DFT results

Q: What does HSE06 give for a neutral Ag-on-Sn antisite (site 5 of 5) in Au4AgCu2Sn5 [P3m1] (36-atom cell)?
A: The D(E) averaged from about 0.4 eV below to about 0.4 eV above E$_{F}$ is 0.312 states/eV per atom.

Task: estimate the SevenNet-l3i5 (machine-learned potential) result for monoclinic Sb$_{4}$As$_{2}$Se$_{2}$S [C2/m] (remark: doubtful: it relaxed to a cell whose proportions differ from the given one's by over 8%).
Answer: enthalpy of formation -0.11 eV per atom